Simulation summary

Compound  Case  Functional  Remark  Result
a-SiO2 with a surface OH coverage of 4.1 per nm²  reaction W(CO)6 → W(CO)5* + CO at a full inhibitor layer of (dimethylamino)trimethylsilane (bound by SiMe3(NMe2) + H* → SiC3H9* + C2H7N; 2.8 per nm²), less one molecule per cell,, supercell area of 1.45 nm²  HSE06-D3(BJ)//r²SCAN+rVV10  not checked against measurements; one patch of a glass that a learned potential made; the slab has a lower form  ETS relative to the separated reactants 1.00 eV; Ea from the adsorbed state 1.71 eV; increase in TS energy caused by the inhibitor, relative to the uninhibited surface, each at its best site 0.55 eV; ΔEr for forming the adsorbed products from the non-interacting reactants 0.63 eV; ΔEr for non-interacting reactants going to non-interacting products 0.80 eV
HfO2 glass  reaction Hf-O + H2 → Hf-H + H-O of one molecule with one Hf-O bond, for one 2.35 Å Hf–O bond chosen for its low-energy transition state, attacked Hf coordinated by 6 O, leaving O by 3 Hf, Hf–O–Hf angles 101° and 139° to that bond  r²SCAN on r²SCAN+rVV10 geometries  barely checked against measurements; a learned potential made the glass; probably about 0.2 eV too low, to judge by coupled cluster on molecules; the search is unsure in glasses with a metal  energy of the activated complex relative to the free gas and the bare glass 0.92 eV; barrier to reaction from the molecule's energetically most favourable state beside the bond 0.34 eV
β-Si3N4(0001) with 6.0 OH and 6.0 NH per nm²  reaction [C4H12NSi]* + Ru(tmm)(CO)3 → [C4H12NSi]Ru(tmm)(CO)2* + CO (Ru(tmm)(CO)3 = tricarbonyl(trimethylenemethane)ruthenium) at a full inhibitor layer of bis(dimethylamino)dimethylsilane (bound by SiMe2(NMe2)2 + H* → SiC4H12N* + C2H7N; 2.0 per nm²), less one molecule per cell,, 1.50 nm² cell  r²SCAN+rVV10  not checked against measurements; an unconfirmed saddle; the slab has a lower form  ETS relative to the separated reactants 1.68 eV; Ea from the adsorbed state 2.38 eV
amorphous Al2O3 with 7.2 OH per nm²  reaction O-H* + Mo(NtBu)2(NMe2)2 → O-Mo(NtBu)2(NMe2)* + HNMe2 (Mo(NtBu)2(NMe2)2 = bis(tert-butylimido)bis(dimethylamido)molybdenum) at a full inhibitor layer of (dimethylamino)trimethylsilane (bound by SiMe3(NMe2) + H* → SiC3H9* + C2H7N; 2.7 per nm²), 1.11 nm² cell  HSE06-D3(BJ)//r²SCAN+rVV10  not checked against measurements; one patch of a glass that a learned potential made; the slab has a lower form  ETS relative to the separated reactants 2.16 eV; increase in TS energy caused by the inhibitor, relative to the uninhibited surface, each at its best site 3.36 eV; ΔEr for forming the adsorbed products from the non-interacting reactants 1.55 eV; ΔEr for non-interacting reactants going to non-interacting products 0.82 eV
bare (100) face of TiN  reaction MoF6 → MoF6* (between the inhibitors) at a full inhibitor layer of butylphosphonic acid (bound by BuPO3H2 → PC4H10O3* + ½ H2; 5.6 per nm²), less one molecule per cell,, supercell area of 1.78 nm²  optB88-vdW//r²SCAN+rVV10  not checked against measurements; the top may be a constrained point on the way into the layer  ETS relative to the separated reactants -1.22 eV
bare Ru(0001) surface  reaction Ru(chd)(CO)3 → Ru(chd)(CO)2* + CO* (Ru(chd)(CO)3 = tricarbonyl(1,3-cyclohexadiene)ruthenium) at a full inhibitor layer of (dimethylamino)trimethylsilane (bound by SiMe3(NMe2) → SiC5H14N* + ½ H2; 1.9 per nm²), supercell area of 1.57 nm²  optB88-vdW//r²SCAN+rVV10  not checked against measurements; the inhibitors move aside, over an unknown barrier; the top may be a constrained point on the way into the layer  ETS relative to the separated reactants -0.51 eV; increase in TS energy caused by the inhibitor, relative to the uninhibited surface, each at its best site 2.72 eV
OSG (SiCOH) with one methyl group per three Si atoms (modeled as Si30C10O55H30)  reaction Si-O + H2O → Si-OH + H-O of one molecule with one Si-O bond, one bond chosen as representative, 1.6 Å long, coordination 4 O at the attacked Si and 2 Si at the leaving O, angle at that O 145°  rev-vdW-DF2 on r²SCAN+rVV10 geometries  barely checked against measurements; the glass is a bond-switching model; probably about 0.2 eV too low, to judge by coupled cluster on molecules  energy of the activated complex relative to the free gas and the bare glass 1.19 eV; barrier to reaction from the molecule's energetically most favourable state beside the bond 1.44 eV
bare W(110) surface  reaction Mo(CO)6 → Mo(CO)5* + CO* at a full inhibitor layer of benzaldehyde (bound by benzaldehyde → C7H5O* + ½ H2; 2.0 per nm²), supercell area of 1.48 nm²  optB88-vdW//r²SCAN+rVV10  not checked against measurements; from a constrained structure, not a true saddle  ETS relative to the separated reactants 0.15 eV; Ea from the adsorbed state 0.64 eV; increase in TS energy caused by the inhibitor, relative to the uninhibited surface, each at its best site 4.65 eV
bare Mo(110) surface  reaction Mo(NMe2)4 → C8H23MoN4* + H* (by C-H scission; Mo(NMe2)4 = tetrakis(dimethylamido)molybdenum) at a full inhibitor layer of aniline (bound by aniline → C6H6N* + ½ H2; 2.6 per nm²), supercell area of 1.54 nm²  r²SCAN+rVV10  not checked against measurements; an unconfirmed saddle; the inhibitors move aside, over an unknown barrier  ETS relative to the separated reactants 1.30 eV; Ea from the adsorbed state 2.06 eV; increase in TS energy caused by the inhibitor, relative to the uninhibited surface, each at its best site 5.24 eV
bare Cu(111)  reaction [C6H6N]* + SiH2I2 → I* + [C6H6N]SiH2I at a full inhibitor layer of aniline (bound by aniline → C6H6N* + ½ H2; 5.4 per nm²), less one molecule per cell,, 1.48 nm² cell  r²SCAN+rVV10  not checked against measurements; the top may be a constrained point on the way into the layer  ETS relative to the separated reactants 0.42 eV
hydroxylated monoclinic ZrO2(-111) facet bearing 4.5 bridging OH groups per square nanometer  reaction O-H* + MoO2Cl2 → O-MoO2Cl* + HCl at a full inhibitor layer of acetylacetone (enol) (bound by Hacac + OH* → C5H7O2* + H2O; 3.0 per nm²), supercell area of 1.33 nm²  HSE06-D3(BJ)//r²SCAN+rVV10  not checked against measurements  ETS relative to the separated reactants 0.36 eV; Ea from the adsorbed state 1.19 eV; increase in TS energy caused by the inhibitor, relative to the uninhibited surface, each at its best site 2.69 eV; ΔEr for forming the adsorbed products from the non-interacting reactants -0.59 eV; ΔEr for non-interacting reactants going to non-interacting products -0.08 eV
borophosphosilicate glass with three B and two P to 14 Si (modelled as Si28B6P4O75)  reaction Si-O + H2O → Si-OH + H-O of one molecule with one Si-O bond, at one 1.62 Å bond picked as typical, with the attacked Si bonded to 4 O, and the leaving O to 2 Si at an angle of 143° to the bond  r²SCAN on r²SCAN+rVV10 geometries  barely checked against measurements; the glass is a bond-switching model; probably about 0.2 eV too low, to judge by coupled cluster on molecules  energy of the activated complex relative to the free gas and the bare glass 1.50 eV; barrier to reaction from the molecule's energetically most favourable state beside the bond 1.63 eV
bare (110) face of NiAl  reaction MoO2Cl2 → MoOCl2* + O*, supercell area of 0.92 nm²  rev-vdW-DF2//r²SCAN+rVV10  r2SCAN+rVV10 missed its lab check on barriers; other bonds change too  ETS relative to the separated reactants -1.64 eV